Relaxed structures from a DFT study of one C atom on free-standing monolayer 1H-WSe2 with one Se vacancy in the upper face

They can include metastable forms, forms that only their symmetry keeps from distorting, and reference structures, such as a clean host or a free molecule. Many lattices were held, and may come from another functional. Learned potentials proposed many of the starting structures, and made any amorphous part.

A sheet (1 C, 53 Se and 27 W atoms, net moment 2 μB), relaxed in r2SCAN+rVV10:
81
Lattice="14.869 8.5846 0 -14.869 8.5846 0 0 0 17" pbc="T T F"
Se -0.028 17.147 5.822
Se -1.691 2.821 5.998
Se 1.642 2.824 6.034
Se -0.024 5.72 6.035
Se 3.289 5.718 6.05
Se 9.891 5.71 6.043
Se -11.604 8.591 6.003
Se 11.56 8.595 6.005
Se -9.921 11.434 6.047
Se -1.648 14.294 6
Se 1.606 14.293 6.001
Se 4.937 14.293 6.045
Se -6.63 5.713 6.07
Se -3.327 5.703 6.066
Se 6.589 5.713 6.07
Se -8.291 8.578 6.068
Se -4.98 8.571 6.077
Se -1.677 8.572 6.068
Se 1.633 8.571 6.07
Se 4.939 8.577 6.074
Se 8.246 8.578 6.061
Se -6.626 11.432 6.069
Se -3.32 11.433 6.062
Se -0.022 11.427 6.052
Se 3.279 11.433 6.06
Se 6.588 11.434 6.07
Se 9.887 11.436 6.056
W -13.364 9.417 7.598
W 13.317 9.459 7.598
W -0.02 15.377 7.594
W -3.312 3.772 7.708
W -0.049 3.783 7.661
W 3.307 3.804 7.699
W 1.629 6.647 7.718
W -8.296 6.666 7.723
W -4.976 6.658 7.735
W -1.667 6.654 7.721
W 4.93 6.665 7.73
W 8.255 6.67 7.72
W -9.972 9.533 7.711
W -6.637 9.527 7.735
W -3.323 9.531 7.734
W -0.024 9.528 7.726
W 3.283 9.533 7.732
W 6.597 9.526 7.733
W 9.919 9.529 7.707
W -8.283 12.383 7.727
W -4.967 12.398 7.721
W -1.657 12.408 7.705
W 1.615 12.406 7.705
W 4.925 12.395 7.721
W 8.243 12.387 7.729
W -3.289 15.268 7.664
W 3.248 15.268 7.666
Se -1.615 2.737 9.324
Se 1.589 2.752 9.268
Se -11.716 8.568 9.329
Se 11.67 8.576 9.313
Se -1.607 14.399 9.314
Se 1.565 14.395 9.315
Se 4.922 2.841 9.386
Se -6.64 5.712 9.391
Se -3.31 5.68 9.382
Se -0.022 5.665 9.367
Se 3.275 5.692 9.387
Se 6.597 5.714 9.385
Se 9.939 5.738 9.361
Se -8.319 8.576 9.383
Se -4.979 8.572 9.396
Se -1.67 8.564 9.389
Se 1.628 8.561 9.384
Se 4.938 8.575 9.394
Se 8.274 8.575 9.383
Se -6.622 11.443 9.39
Se 6.582 11.441 9.388
Se 9.91 11.422 9.382
Se -3.306 11.461 9.382
Se -0.021 11.453 9.379
Se 3.264 11.459 9.383
Se 4.889 14.318 9.363
C 1.577 2.858 11.178

A sheet (1 C, 53 Se and 27 W atoms, net moment 2 μB), relaxed in r2SCAN+rVV10:
81
Lattice="14.869 8.5846 0 -14.869 8.5846 0 0 0 17" pbc="T T F"
C 0 0.03 5.794
Se -0.001 0.023 7.716
Se -1.669 2.866 7.814
Se 1.666 2.865 7.816
Se -11.573 8.63 7.815
Se 11.571 8.63 7.814
Se -1.63 14.326 7.813
Se 1.628 14.326 7.814
Se -4.961 2.886 7.871
Se 4.959 2.887 7.871
Se -9.914 5.747 7.86
Se -6.609 5.747 7.881
Se -3.308 5.741 7.875
Se -0.001 5.744 7.861
Se 3.306 5.742 7.875
Se 6.607 5.747 7.881
Se 9.912 5.747 7.859
Se -8.264 8.612 7.874
Se -4.958 8.607 7.889
Se -1.654 8.605 7.881
Se 1.652 8.605 7.881
Se 4.956 8.606 7.889
Se 8.261 8.612 7.874
Se -6.609 11.468 7.881
Se -3.301 11.467 7.873
Se -0.001 11.463 7.869
Se 3.299 11.467 7.874
Se 6.607 11.468 7.881
W -1.57 0.928 9.422
W 1.567 0.927 9.423
W -0.001 15.381 9.422
W -6.608 3.837 9.541
W -3.292 3.817 9.523
W -0.001 3.792 9.482
W 3.29 3.818 9.523
W 6.606 3.838 9.541
W -11.605 6.722 9.482
W -8.272 6.705 9.534
W -4.955 6.693 9.546
W -1.652 6.687 9.534
W 1.65 6.688 9.534
W 4.953 6.693 9.546
W 8.27 6.704 9.533
W 11.602 6.722 9.481
W -9.938 9.56 9.523
W -6.617 9.562 9.546
W -3.301 9.566 9.545
W -0.001 9.561 9.54
W 3.299 9.565 9.545
W 6.614 9.562 9.546
W 9.936 9.56 9.522
W -4.948 12.429 9.533
W -1.642 12.444 9.521
W 1.64 12.444 9.521
W 4.946 12.429 9.534
Se -1.6 2.786 11.14
Se 1.598 2.787 11.14
Se -11.676 8.61 11.14
Se 11.674 8.61 11.139
Se -1.596 14.425 11.138
Se 1.593 14.425 11.139
Se -4.94 2.874 11.193
Se 4.938 2.875 11.193
Se -6.619 5.747 11.202
Se -3.292 5.719 11.197
Se -0.001 5.694 11.173
Se 3.291 5.72 11.198
Se 6.617 5.747 11.202
Se -9.958 5.772 11.172
Se 9.956 5.772 11.172
Se -8.29 8.609 11.197
Se -4.958 8.607 11.206
Se -1.649 8.598 11.202
Se 1.647 8.597 11.202
Se 4.955 8.607 11.206
Se 8.288 8.609 11.197
Se -6.604 11.477 11.201
Se -3.289 11.492 11.196
Se -0.001 11.488 11.191
Se 3.287 11.492 11.196
Se 6.602 11.476 11.202

A sheet (1 C, 53 Se and 27 W atoms), relaxed in r2SCAN+rVV10:
81
Lattice="14.869 8.5846 0 -14.869 8.5846 0 0 0 17" pbc="T T F"
Se -0.001 0.001 6.713
Se -4.954 2.86 6.946
Se -1.658 2.89 6.902
Se 1.655 2.89 6.902
Se 4.952 2.86 6.946
Se -9.888 5.708 6.935
Se 9.886 5.708 6.935
Se -0.001 5.752 6.934
Se -11.539 8.574 6.902
Se 11.537 8.574 6.902
Se -0.001 11.449 6.946
Se -1.675 14.29 6.902
Se 1.673 14.29 6.903
Se -6.598 5.719 6.957
Se -3.305 5.736 6.951
Se 3.303 5.736 6.951
Se 6.596 5.719 6.957
Se -8.25 8.578 6.951
Se -4.958 8.584 6.964
Se -1.655 8.596 6.957
Se 1.653 8.596 6.957
Se 4.955 8.584 6.965
Se 8.249 8.578 6.951
Se -6.619 11.438 6.958
Se -3.317 11.44 6.95
Se 3.316 11.44 6.951
Se 6.617 11.438 6.957
W -1.6 0.924 8.509
W 1.598 0.924 8.51
W -0.001 15.324 8.51
W -6.599 3.81 8.617
W -3.29 3.814 8.594
W -0.001 3.825 8.571
W 3.288 3.814 8.594
W 6.597 3.81 8.618
W -11.557 6.672 8.572
W -8.257 6.671 8.614
W -4.952 6.674 8.624
W -1.651 6.683 8.613
W 1.648 6.683 8.613
W 4.95 6.674 8.624
W 8.255 6.671 8.614
W 11.555 6.673 8.571
W -9.922 9.526 8.594
W -6.614 9.534 8.624
W -3.307 9.544 8.624
W -0.001 9.549 8.617
W 3.304 9.544 8.624
W 6.612 9.534 8.624
W 9.92 9.526 8.594
W -4.965 12.398 8.614
W -1.66 12.413 8.594
W 1.658 12.413 8.594
W 4.963 12.398 8.614
C -0.002 0.001 9.343
Se -1.614 2.807 10.218
Se 1.612 2.807 10.218
Se -11.633 8.579 10.218
Se 11.631 8.579 10.218
Se -1.625 14.37 10.218
Se 1.623 14.369 10.218
Se -4.931 2.846 10.263
Se 4.929 2.847 10.264
Se -9.924 5.729 10.265
Se -6.606 5.717 10.282
Se -3.292 5.709 10.276
Se -0.001 5.711 10.265
Se 3.29 5.71 10.276
Se 6.604 5.717 10.282
Se 9.922 5.729 10.265
Se -8.28 8.579 10.276
Se -4.957 8.584 10.287
Se -1.65 8.589 10.281
Se 1.648 8.589 10.282
Se 4.956 8.584 10.286
Se 8.278 8.579 10.276
Se -6.617 11.446 10.282
Se 6.615 11.446 10.282
Se -3.301 11.464 10.276
Se -0.001 11.475 10.264
Se 3.299 11.464 10.276

A sheet (1 C, 53 Se and 27 W atoms), relaxed in r2SCAN+rVV10:
81
Lattice="14.869 8.5846 0 -14.869 8.5846 0 0 0 17" pbc="T T F"
Se 0.011 0.006 6.697
Se 1.7 2.898 6.767
Se -11.509 8.608 6.767
Se -1.685 2.887 6.896
Se -9.923 5.739 6.934
Se -3.322 5.738 6.95
Se 0.008 5.707 6.934
Se 11.577 8.602 6.921
Se 3.308 11.424 6.95
Se -1.631 14.31 6.921
Se 1.657 14.266 6.897
Se 4.998 2.886 6.961
Se -6.622 5.739 6.965
Se 3.316 5.705 6.958
Se 6.628 5.73 6.984
Se 9.934 5.735 6.972
Se -8.27 8.605 6.957
Se -4.964 8.601 6.975
Se -1.655 8.583 6.963
Se 1.658 8.566 6.966
Se 4.966 8.571 6.975
Se 8.269 8.587 6.969
Se -0.004 11.431 6.951
Se 6.605 11.445 6.963
Se -6.593 11.46 6.984
Se -3.298 11.453 6.968
Se 9.897 11.451 6.951
C 1.72 0.993 7.152
W -1.556 0.999 8.532
W 0.087 15.323 8.532
W -6.615 3.824 8.62
W -3.311 3.82 8.6
W -0.009 3.769 8.572
W 3.328 3.78 8.608
W 6.622 3.824 8.645
W 1.654 6.641 8.617
W -8.291 6.697 8.617
W -4.963 6.688 8.626
W -1.648 6.66 8.608
W 4.955 6.662 8.638
W 8.283 6.691 8.639
W 11.619 6.708 8.597
W -6.622 9.544 8.638
W -3.301 9.547 8.633
W 0.003 9.53 8.62
W 3.31 9.529 8.626
W 6.616 9.538 8.633
W 9.936 9.548 8.609
W -9.932 9.577 8.608
W -4.933 12.413 8.639
W -1.633 12.415 8.609
W 1.652 12.391 8.6
W 4.944 12.412 8.608
W 3.259 15.278 8.572
W 1.077 0.623 9.009
Se -1.628 2.824 10.242
Se 11.694 8.621 10.237
Se 1.632 14.347 10.241
Se -1.556 14.401 10.237
Se 1.577 2.773 10.287
Se -4.95 2.865 10.275
Se 4.946 2.856 10.291
Se -6.63 5.737 10.277
Se -3.301 5.716 10.275
Se -0.002 5.67 10.257
Se 3.292 5.677 10.289
Se 6.624 5.733 10.303
Se 9.97 5.756 10.279
Se -11.68 8.564 10.287
Se -8.307 8.597 10.289
Se -4.96 8.592 10.294
Se -1.645 8.566 10.28
Se 1.653 8.56 10.277
Se 4.96 8.578 10.294
Se 8.295 8.601 10.292
Se -6.592 11.455 10.303
Se -3.273 11.468 10.293
Se 0.005 11.45 10.275
Se 3.299 11.454 10.276
Se 6.596 11.462 10.28
Se 4.909 14.333 10.256

A sheet (1 C, 53 Se and 27 W atoms), relaxed in r2SCAN+rVV10:
81
Lattice="14.869 8.5846 0 -14.869 8.5846 0 0 0 17" pbc="T T F"
Se -0.043 0.026 6.727
Se -1.677 2.862 6.843
Se 1.663 2.917 6.779
Se -9.841 5.682 6.827
Se 11.552 8.607 6.843
Se -1.694 14.271 6.779
Se -4.958 2.862 6.903
Se 4.96 2.876 6.905
Se -6.589 5.72 6.92
Se -3.306 5.724 6.905
Se -0.007 5.743 6.892
Se 3.306 5.737 6.91
Se 6.601 5.729 6.91
Se 9.893 5.72 6.892
Se -11.514 8.619 6.859
Se -8.25 8.582 6.91
Se -4.956 8.583 6.921
Se -1.661 8.588 6.91
Se 1.651 8.593 6.916
Se 4.958 8.587 6.921
Se 8.26 8.586 6.905
Se -6.616 11.444 6.916
Se -3.314 11.439 6.91
Se -0.01 11.436 6.905
Se 3.313 11.439 6.91
Se 6.622 11.431 6.92
Se 1.648 14.247 6.86
W -1.6 0.923 8.439
W 1.552 1.077 8.446
W -0.156 15.288 8.446
W -0.001 3.789 8.511
W 3.265 3.805 8.55
W -11.431 6.601 8.519
W 11.588 6.692 8.51
C -13.221 7.634 8.498
W -1.663 12.44 8.549
W -6.596 3.808 8.577
W -3.294 3.802 8.555
W 6.601 3.827 8.574
W -8.265 6.659 8.568
W -4.942 6.674 8.582
W -1.656 6.676 8.567
W 1.647 6.678 8.566
W 4.956 6.679 8.58
W 8.259 6.682 8.567
W -6.61 9.535 8.581
W -3.305 9.539 8.58
W -0.013 9.54 8.574
W 3.307 9.542 8.581
W 6.619 9.528 8.582
W 9.93 9.537 8.555
W -9.902 9.557 8.554
W -4.959 12.405 8.566
W 1.642 12.381 8.554
W 4.971 12.413 8.568
Se -4.934 2.849 10.229
Se -1.603 2.77 10.168
Se 1.59 2.837 10.223
Se 4.93 2.867 10.22
Se -6.599 5.72 10.236
Se -3.286 5.699 10.235
Se -0.007 5.689 10.204
Se 3.289 5.708 10.225
Se 6.612 5.729 10.24
Se 9.939 5.748 10.204
Se -11.629 8.618 10.164
Se -8.278 8.58 10.23
Se -4.956 8.584 10.245
Se -1.655 8.58 10.239
Se 1.644 8.584 10.235
Se 4.958 8.585 10.245
Se 8.291 8.582 10.235
Se 11.669 8.588 10.168
Se 6.616 11.44 10.236
Se -6.611 11.454 10.235
Se -3.298 11.468 10.225
Se -0.017 11.467 10.22
Se 3.3 11.464 10.23
Se 1.591 14.347 10.164
Se -1.662 14.375 10.222
Se -9.883 5.706 10.273
